DFT results

r²SCAN+rVV10 run on initially bare Ru(0001), after adsorbing 4.0 O per nm², 0.76 nm² cell (remark: from a provisional projection) finished: mean O-Ru ICOHP (added O bonded to 3 Ru, in an hcp hollow) = -3.52 eV, mean O-Ru bond order ICOBI (added O bonded to 3 Ru, in an hcp hollow) = 0.47